First-principles data

With DFT-r2SCAN, we obtain for the (110) surface of BiTiNbO6 (Pna21) a surface energy of 0.70 J/m².